## amorphous InGaZnO4 of low density (4.75 g/cm³), In atom (with a share of the trapped electrons; neighbours O at 2.16, 2.19 and 2.30 Å; nearest metal In at 2.90 Å; 3.25 Å from the defect) at an O vacancy holding one H (charge -1; as H on metal; the missing O was bonded to 2 In and 1 Ga; nearest metals Ga at 1.8 Å, In at 2.2 Å, Zn at 2.7 Å, Ga at 3.0 Å and In at 3.2 Å)
HSE06 ΔSCF on r2SCAN geometries results
remark: not checked against measurements; a learned potential made the glass; it may ionize in a larger cell; metals trap two of the electrons, and in HSE06 such forms are almost never as stable as charge +1; without the cell's charged background, about 0.2 eV higher per unit of positive charge
In 3d core-level binding energy shift relative to the In average in the defect-free film: -0.75 eV

## diamond cubic Si in No. 227, Te–Cl complex (Te_Si–Cl_i), charge state +1, C1 symmetry, close to Cs
PBEsol at r2SCAN's lattice results
remark: may depend on the cell's size and k-points
Cl-Si bond distance at the defect site: 2.102 Å

## AlSb in No. 216, Ta on the Al site (Ta_Al)
HSE06 results
minimum Ta–Sb interatomic distance in charge state +1: 2.71 Å
off-center displacement of Ta (charge state +1): 0.09 Å
minimum Ta–Sb interatomic distance in charge state 0: 2.72 Å
off-center displacement of Ta (charge state 0): 0.05 Å
minimum Ta–Al interatomic distance in charge state -1: 2.82 Å
off-center displacement of Ta (charge state -1): 2.52 Å

## amorphous SiCN:H with a hydrogen content of 21 at.% (simulation cell Si46N32C26H28), one NH3 molecule, at the bottleneck of one cell, ring of 7 Si, 5 C and 2 N atoms, centered 1.05 Å from the nearest atom of the unperturbed glass, shortest contact H–H 1.61 Å
PBE0-D3(BJ) on r2SCAN+rVV10 geometries results
remark: not checked against measurements; the glass is a bond-switching model; for the intact gas, which may also react with the glass; one of the path's saddles is unconfirmed, so the barrier may be too low; a lower path may be missing
permeation activation energy E_P (maximum along the most favorable pathway through the glass, measured from the free gas): 2.32 eV
overall diffusion barrier along the optimal minimum-energy path (MEP) through the glass, referenced to the lowest-energy site: 3.26 eV